Task: estimate the AM05 result for Ca3FeN3 (No. 176).
Answer: net spin moment 0.0 μB per atom